Computed values

With r2SCAN+U, we obtain for the (210) face of MgVO<sub>2</sub> (space group No. 123) (remark: may be polar) a surface energy γ of 1.72 J m⁻².

With r2SCAN+rVV10, we obtain for the (101) face of chalcopyrite In<sub>0.5</sub>Ga<sub>0.5</sub>Sb a surface energy γ of 0.72 J m⁻².

With r2SCAN, we obtain for the (100) surface of Na3Au5S4 (space group Ccce) (remark: may be polar) a surface energy γ of 0.60 J m⁻².

With r2SCAN, we obtain for the (110) face of FeRu<sub>2</sub>Al<sub>4</sub>Si (space group No. 123) a surface energy γ of 1.71 J m⁻².

With r2SCAN, we obtain for the (110) face of ordered W<sub>0.5</sub>Mo<sub>0.5</sub>Si<sub>2</sub> (space group No. 123) a surface energy γ of 2.37 J m⁻².

With r2SCAN, we obtain for the (01-11) surface of TaNb2Mo3 (space group P-3m1) a surface energy γ of 3.08 J m⁻².

With r2SCAN+rVV10, we obtain for the (20-1) face of Na<sub>2</sub>InAlSn<sub>4</sub> (space group No. 4) a surface energy γ of 0.66 J m⁻².

Calculations on the (110) face of Cu<sub>12</sub>FeAl<sub>3</sub>S<sub>16</sub> (space group No. 217) with r2SCAN yield a surface energy γ of 0.60 J m⁻².

Calculations on the (112) face of Be<sub>2</sub>SiS<sub>4</sub> (space group No. 82) with r2SCAN yield a surface energy γ of 0.67 J m⁻².

With r2SCAN, we obtain for the (310) face of Pd<sub>7</sub>Te<sub>3</sub> (space group No. 12) (remark: perhaps lowered by a distortion) a surface energy γ of 0.49 J m⁻².

Calculations on the (100) face of CdAs<sub>2</sub> (space group No. 98) with r2SCAN+rVV10 yield a surface energy γ of 0.69 J m⁻².

Calculations on the (110) face of CaBi<sub>2</sub>Ta<sub>2</sub>O<sub>9</sub> (space group No. 12) with r2SCAN+rVV10 yield a surface energy γ of 1.07 J m⁻².